DFT results

Compound; Symmetry; Case; Functional; Surface energy [J/m2]
ordered Sr0.25Ca0.75O(010) surface; C2/m, monoclinic; 8.6 Å film; PBEsol; 1.49